First-principles data

Formula & Symmetry & Method & Remark & Mixing enthalpy with respect to Cm Cd$_{2}$SSe and Cm Zn$_{2}$SSe [meV atom⁻¹] \\
\hline
monoclinic Zn$_{3}$CdS$_{2}$Se$_{2}$ & Cm & M06-SX & doubtful: it includes the strain energy of another functional's geometry & 9.340 \\